Calculated properties

one-shot HSE06 on r²SCAN+rVV10 orbitals and geometries run on t-Hf0.5Zr0.5O2 (101) slab in vacuum (P42/nmc, 6 cation layers), Miller indices w.r.t. a = 3.6, b = 3.6, c = 5.2 Å, alternating Hf/Zr planes, clean, 1 V_O and 2 In_Hf per 45 Å², dopants in the outermost cation plane (remark: the same calculation in r2SCAN+rVV10 missed its lab check; includes the doped film's leaving its phase; the doped film is only metastable with the dopants in the middle; includes a rearrangement of a face with the dopants in the middle) finished: segregation energy from the film's middle (negative if favorable) = -0.988 eV per In